Computed values

## low-cristobalite SiO₂(101) (single-silanol coverage: 4.9 nm⁻²), loss peak (mostly the O-H stretch of weakly hydrogen-bonded OH bonded to Si; the higher in wavenumber of 2 such) in the infrared difference spectrum (after less before, reacting groups only, field normal to the surface, 20 cm-1 line width) of the step La-O-H* + HfCl4 → La-O-HfCl3* + HCl (earlier: LaCp3 binds at O-H and loses Cp as CpH, then H2O replaces the grafted group's Cp with OH, releasing CpH (twice)), 1.6 nm² supercell
r2SCAN+rVV10 results
remark: such values missed their lab check in r2SCAN+rVV10; other bonds also changed, which the equation doesn't show; the product may have lower forms
harmonic wavenumber: 3780 cm-1